DFT results

hybrid DFT (HSE06) gives an O vacancy (charge +1; the missing O was bonded to 1 In and 2 Ga; nearest metals Ga at 1.9 Å, In at 2.2 Å, Ga at 2.6 Å, Zn at 3.2 Å and Zn at 3.3 Å) in low-density amorphous InGaZnO<sub>4</sub> (4.75 g/cm³) (remark: not checked against measurements; a learned potential made the glass) an energy with respect to the mean of the two adjacent charge states (positive means this state is never stable) of 0.64 eV.
RPBE//r2SCAN+rVV10 gives the etch step (*Si)2(*SiCl)SiCl + HCl(g) → (*Si)2SiCl2 + *SiHCl (HCl breaking the Si-Si dimer bond; doped with P; P in place of a subsurface Si, two bonds from the site) on Si(100)-(2×1), with one Cl on each dimer atom (1.18 nm² cell) (remark: r2SCAN+rVV10 missed its lab check on barriers; a state is metallic, and so sensitive to the k-mesh; for very heavy doping, and the dopant's effect is uncertain by about 0.1 eV) an activation barrier relative to the adsorbed reactants of 2.24 eV, a transition-state energy relative to the separated reactants of 2.27 eV, an E<sub>a</sub> (reverse) of 1.39 eV and an effective barrier (largest energy rise from an earlier to a later state along the pathway) of 2.27 eV.
r2SCAN+rVV10 predicts that a freestanding Hf<sub>0.5</sub>Zr<sub>0.5</sub>O<sub>2</sub> membrane with (010) faces and 6 cation layers, derived from the monoclinic P21/c polymorph (Hf and Zr in alternate planes, with 2 × (O replaced by 2 F) on each face per 27 Å² cell) (remark: not checked against measurements) has an average bond length in cation layer 1 from the surface (averaged over both surfaces) of 2.085 angstrom, an average bond length in cation layer 2 from the surface (averaged over both surfaces) of 2.134 angstrom and an average bond length in cation layer 3 from the surface (averaged over both surfaces) of 2.133 angstrom.
HSE06 on r2SCAN geometries gives the intrinsic stacking fault on (111) in cubic ZnTe in F-43m, #216 (with 10×10²⁰ free holes per cm³) (remark: not checked against measurements; the cell has little or no gap) a fault energy per unit area of 17.1 mJ/m².
a collision-limit estimate on ωB97M-V//PBE0-D3(BJ) predicts that the gas-phase reaction GaCl2I → GaClI + Cl (remark: not checked against measurements) has a log10 of the upper-bound first-order rate constant (s⁻¹) in the high-pressure limit at 200 °C of -25.9, a log10 of the upper-bound first-order rate constant (s⁻¹) in the high-pressure limit at 300 °C of -18.4 and a log10 of the upper-bound first-order rate constant (s⁻¹) in the high-pressure limit at 400 °C of -13.2.
DFT (PBEsol) predicts that a B atom occupying a Ga lattice site in wurtzite GaN (neutral) (remark: from a small supercell, whose images affect the defect strongly) has a shortest B–N interatomic distance of 1.66 angstrom, a radial force constant of the shortest B–N pair of 2.6 eV/Å², a distance from B to each of its 2nd to 4th closest N neighbours of 1.67 angstrom and a k<sub>stretch</sub>(B–N) for the 2nd–4th closest N atoms to B of 1.7 eV/Å².
PBE0-D3(BJ)//ωB97X-D3(BJ) predicts that gas-phase PFCl fragmenting into PCl and atomic fluorine (remark: not checked against measurements) has a D_0 of 4.75 eV.
HSE06 (relaxed in HSE06) predicts that H interstitial in 2:3:1 (In:Ga:Zn) amorphous In-Ga-Zn oxide (mean over sites, Fermi level at the conduction band minimum, against ½H2) (remark: a learned potential made the glass; not checked against measurements) has a defect formation energy, q = +1 of -0.61 eV and a defect formation energy for q = -1, with only the hydride counted at q = -1 of 0.98 eV.
LDA on r2SCAN+rVV10 geometries predicts that the WN(0001)/w-GaN(0001)/WN(0001) junction in short circuit with W termination of both electrodes (8 cation planes thick, NiAs-type WN strained to fit the film, single domain) (remark: the same calculation in HSE06 missed its lab check; an interface reacted; carriers spilled into the film in r2SCAN+rVV10, so barriers and fields reflect a pinned band edge, not the interface; in GaN, electron barriers came out too high and hole barriers too low) has a conduction-band offset from the electrode Fermi level (P away from the interface) of -0.43 eV, a Schottky barrier for electrons Φ<sub>Bn</sub> (P toward the contact) of 0.09 eV, a hole Schottky barrier height with polarization pointing away from the interface of 2.38 eV and a hole barrier height for polarization directed toward the interface of 1.86 eV.
harmonic transition-state theory on r2SCAN+rVV10//rev-vdW-DF2 predicts that the dissociation of Sc(CH<sub>3</sub>CH(CH<sub>2</sub>)CH<sub>3</sub>)I2* into ScI<sub>2</sub>* and CH<sub>3</sub>CH(CH<sub>2</sub>)CH<sub>3</sub>* on Al/Sc-terminated Al<sub>3</sub>Sc(111) (remark: the same calculation in rev-vdW-DF2 missed its lab check on barriers; the saddle is mainly another motion than the bond's breaking) has a decadic logarithm of the forward rate coefficient in s⁻¹ at 200 °C of 5.1, a decadic logarithm of the forward rate coefficient in s⁻¹ at 300 °C of 6.3, a decadic logarithm of the forward rate coefficient in s⁻¹ at 400 °C of 7.2 and a log10 of the reverse reaction rate per site in s⁻¹ at unit coverages and 300 °C of 8.7.
PBE0-D3(BJ) gives the gas-phase reaction Ni(dmap)2 → Ni(dmap)(CH3) + CH3N(CH3)CH2CHO (dmap: 1-dimethylamino-2-propoxide) (remark: not checked against measurements; a ground state's spin is unsure) a ΔH_298K of reaction of 229.7 kJ mol⁻¹ and a reaction entropy change, ΔS<sub>r</sub>, at 298 K and 1 bar of 266 J/(mol K).
transition-state theory on PBEsol predicts that a single W adatom on Ru(10-10) (remark: the same calculation in r2SCAN+rVV10 missed its lab check on barriers) has a hop frequency per pathway in the second easiest direction at 25 °C of 3.3e-12 s⁻¹, a hop frequency per pathway in the second easiest direction at 100 °C of 1.8e-07 s⁻¹, a hop frequency per pathway in the second easiest direction at 250 °C of 0.047 s⁻¹ and a hop frequency per pathway in the second easiest direction at 400 °C of 47 s⁻¹.
DFT (r2SCAN) predicts that a Se atom occupying an O lattice site in baddeleyite-type HfO<sub>2</sub> (charge 0, on the O site with 3 Hf at 2.04 to 2.14 Å) (remark: such values missed their lab check) has an O 1s initial-state CLS (binding-energy scale, perfect-crystal reference) of one atom at a distance of 3.1 Å from the defect centre of 0.16 eV, an O 1s initial-state CLS (binding-energy scale, perfect-crystal reference) of one atom at a distance of 3.2 Å from the defect centre of 0.05 eV, an O 1s initial-state CLS (binding-energy scale, perfect-crystal reference) of one atom at a distance of 3.9 Å from the defect centre of 0.20 eV, an O 1s initial-state CLS (binding-energy scale, perfect-crystal reference) of one atom at a distance of 4.1 Å from the defect centre of 0.19 eV, an O 1s initial-state CLS (binding-energy scale, perfect-crystal reference) of one atom at a distance of 4.3 Å from the defect centre of 0.30 eV and an O 1s initial-state CLS (binding-energy scale, perfect-crystal reference) of one atom at a distance of 4.4 Å from the defect centre of 0.17 eV.
HSE06-D3(BJ)//r2SCAN+rVV10 predicts that an inhibitor layer of pyridine (bound by pyridine → pyridine*) on amorphous Ta<sub>2</sub>O<sub>5</sub> with 4.7×10¹⁴ OH/cm² (1.27 nm² cell) (remark: r2SCAN+rVV10 missed its lab check on layers' densities and losses; one patch of a glass that a learned potential made; the slab has a lower form) has a coverage-dependent reaction energy per added molecule (0 to 0.8 molecules per nm²) of -1.55 eV.
r2SCAN+rVV10 predicts that the reaction Ru(tmm)(CO)3 → C7H5O3Ru* + H* (by C-H scission; Ru(tmm)(CO)3 = tricarbonyl(trimethylenemethane)ruthenium) at a full inhibitor layer of 3-hexyne (bound by hexyne → C6H9* + ½ H2; 3.4 per nm²) on bare Co(0001) (1.47 nm² cell) (remark: not checked against measurements) has a reaction energy with the products still adsorbed, referenced to the separated reactants of 1.57 eV.
r2SCAN ΔSCF gives a Tc atom occupying an Al lattice site in wurtzite AlN in P6<sub>3</sub>mc, #186 (charge 0, atom: Al with 4 N at 1.89 to 1.95 Å, 4.6 Å from the defect) (remark: such values missed their lab check, which had only other elements) an Al 2p XPS chemical shift relative to the defect-free host of 0.27 eV, an initial-state term of ΔE<sub>B</sub>(Al 2p) (defective minus perfect crystal) of 0.32 eV and a core-hole screening component of the aluminum 2p XPS chemical shift vs. the defect-free crystal of -0.05 eV.
ωB97X-D3(BJ) gives gaseous TaHCl3⁺ (singlet, cation of: trichlorohydridotantalum) a charge on the Ta atom from Hirshfeld population analysis (HPA) of 0.81 e, a charge on the H atom from Hirshfeld population analysis (HPA) of -0.04 e and a Hirshfeld charge on each Cl atom of 0.07 e.
ωB97X-D3(BJ) gives gaseous Ga(vinyl)2 (name: divinylgallium) an energy of zero-point vibrations of 2.270 eV.
rev-vdW-DF2//r2SCAN+rVV10 gives Hf(MeCp)2Me(OMe) adsorbed on amorphous SiO2 with 2.1 OSiMe3 and 2.1 OH per nm² (coverage 0.69 per nm², intact) (remark: not checked against measurements; one small patch, and a learned potential made the glass; the surface is metastable, as it has a lower form) an energy of adsorption, negative when adsorption is favorable of -0.93 eV.
ωB97M-V/SMD//B3LYP-D4 gives the process HF + SiH<sub>2</sub>F(GeH<sub>3</sub>) → SiH<sub>2</sub>F<sub>2</sub> + GeH<sub>4</sub> in the aqueous phase (undissociated molecules at 1 mol/L in pure water, no explicit solvent) (remark: checked against only a few measurements; the continuum hydrates HF too weakly) a Δ<sub>r</sub>G(25 °C) of -130.8 kJ mol⁻¹ and an electronic reaction energy of -124.5 kJ mol⁻¹.
transition-state theory on rev-vdW-DF2//r2SCAN+rVV10 gives tetrakis(dimethylamido)hafnium adsorbed on a full inhibitor layer of ethanol (bound by EtOH → C2H5O* + ½ H2; 4.7 per nm²), less one molecule per cell, on clean Cu(111) (1.48 nm² cell, gas at 10 Pa) (remark: not checked against measurements; the inhibitors move aside, over an unknown barrier; with estimated vibrations) a log10 of the fractional coverage of physisorbed or chemisorbed intact molecules in equilibrium with the gas at 250 °C, not counting reactions of -13.7.
ωB97M-V//ωB97X-D3(BJ) predicts that the gas-phase dissociation SiMe3(O2CH)⁺ → SiMe3 + O2CH⁺ (rearranged) (remark: not checked against measurements) has a dissociation energy D_0 of 3.62 eV.
DFT (r2SCAN) predicts that near-interface oxygen vacancy in a-HfO<sub>2</sub>/a-SiO<sub>2</sub> (2.0 Å into the amorphous HfO2 from interface 1, total charge 0, reaction: among the atoms of the O vacancy + H2, a step that breaks Hf-H, Hf-O, Hf-H, Hf-O, Hf-O and Hf-H and forms Hf-O, Hf-H, Hf-O, Hf-O, Hf-O, Hf-O, Hf-H, Hf-H and O-Si) (remark: one path at one site in one model; may include a change elsewhere in the stack; the start was held apart, and is no minimum; the start differs between HSE06 and r2SCAN; not checked against measurements) has a reaction energy of -1.16 eV.
RPBE//rev-vdW-DF2 predicts that the reaction TaH2(Cp)* → TaH(Cp)* + H* on Si-terminated TaSi2(10-12) (remark: the surface itself rearranges) has a forward barrier E<sub>a</sub>,fwd, referenced to the adsorbed reactant of 0.11 eV.
DFT (PBEsol) gives the band of the Si-N stretch of N bonded to two C and Si (one mode per cell) at the reacting site after the step O-H* + SiMe2(NMe2)2 → O-SiMe2(NMe2)* + HNMe2 on hydroxylated α-Al2O3(0001), with 15.3 bridging OH per nm² (1.4 nm² cell) (remark: not checked against measurements; the product may have lower forms; rough, from few k-points) a total in-plane IR intensity per cell (both components added) of 1.3 km/mol.
HSE06 (partly with r2SCAN force constants) + T-matrix and Boltzmann transport predicts that a Ga atom occupying a C lattice site in 3C-SiC (charge -1, no free-carrier scattering, 1e20 defects/cm³) (remark: the same calculation in r2SCAN missed its lab check on dopants that give free carriers) has an average defect scattering rate of 2 THz phonons from mass contrast alone of 0.32 ns⁻¹, an average defect scattering rate of 3 THz phonons from mass contrast alone of 2.1 ns⁻¹, an average defect scattering rate of 4 THz phonons from mass contrast alone of 9.7 ns⁻¹, an average defect scattering rate of 6 THz phonons from mass contrast alone of 160 ns⁻¹, an average defect scattering rate of 8 THz phonons from mass contrast alone of 120 ns⁻¹ and an average defect scattering rate of 12 THz phonons from mass contrast alone of 55 ns⁻¹.
transition-state theory on optB88-vdW//r2SCAN+rVV10 (no better than guessing on published processes) gives the initial uptake of (cyclopentadienyl)tris(dimethylamido)hafnium after the inhibitor trichloro(propyl)silane (100 Pa; a full layer wherever it stays) on pristine W(110) compared to a-SiO<sub>2</sub> with a surface OH density of 4.1 per nm² (precursor at 10 Pa) (remark: r2SCAN+rVV10 missed its lab check on sticking probabilities; first steps on ideal surfaces, not a film's selectivity; one patch of a glass that a learned potential made; the slab has a lower form; this approach missed its lab check on selectivity; uptake on W(110) is rough) a log10 of the ratio of the uptake rate on W(110) to that on SiO<sub>2</sub> at 150 °C of -4.2 and a log10 of the ratio of the uptake rate on W(110) to that on SiO<sub>2</sub> at 250 °C of -5.5.
ωB97X-D3(BJ) gives gaseous ZrCl3(StBu)⁻ (doublet, anion of: (tert-butanethiolato)trichlorozirconium) a shortest central atom–ligand distance d(Zr–Cl) of 2.429 angstrom, a max. central atom-ligand distance d(Zr-Cl) of 2.438 angstrom, a Zr–S distance of 2.426 angstrom, a minimum Cl-Zr-Cl angle of 104 °, a maximum bond angle θ(Cl-Zr-Cl) of 122 ° and a smallest angle subtended at zirconium by its chlorine and sulfur neighbours of 105 °.
DFT (r2SCAN) predicts that near-interface H interstitial in the m-ZrO<sub>2</sub>(001)/a-SiO<sub>2</sub> stack (6.3 Å into the amorphous SiO2 from interface 1, bonded to 1 O at charge +1, bonded to 1 Si at charge -1) (remark: one site in one model; its depth differs with its charge; the same calculation in HSE06 missed its lab check) has an effective correlation energy U_eff at charge state 0 of -1.24 eV.
DFT (r2SCAN) predicts that monoclinic (P21/c) ZrO2 with Ge on 9.38% of the cation sites (stress-free, one quasi-random Zr29Ge3O64 cell) (remark: not checked against measurements) has a shortest edge length of the pseudo-cubic unit cell of 5.125 angstrom, a median of the three pseudocubic lattice parameters of 5.137 angstrom and a long-axis lattice parameter of the pseudocubic cell of 5.386 angstrom.
DFT (r2SCAN) predicts that interstitial F in amorphous In-Ga-Zn oxide (In:Ga:Zn = 5:1:6) (mean over sites, Fermi level at the conduction band minimum, against ½F2) (remark: a learned potential made the glass; not checked against measurements) has a defect formation energy, q = -1 of -2.98 eV.
transition-state theory on r2SCAN+rVV10 gives chlorotrimethylsilane adsorbed on amorphous Si3N4 with 4.3 NH2 and 4.3 NH per nm² (1.16 nm² cell, gas at 10 Pa) (remark: not checked against measurements; one patch of a glass that a learned potential made; the slab has a lower form) a log10 of the fractional coverage of physisorbed or chemisorbed intact molecules in equilibrium with the gas at 250 °C, not counting reactions of -7.5.